{"compound": "GaAs", "system": "(Si_{As}–Si_{As}) defect complex, charge -1, spin 1/2, about C2v symmetry, nucleus: As with 4 Ga at 2.44 to 2.48 Å, 4.01 Å from the atom with the most spin, mean of 4 alike", "method": "DD-PBE0 on HSE06 geometries", "remark": "probably depends on the cell's size", "C_Q(⁷⁵As) [MHz]": -12.4, "N↑ − N↓ in the atom's Voronoi cell [electrons]": 0.015}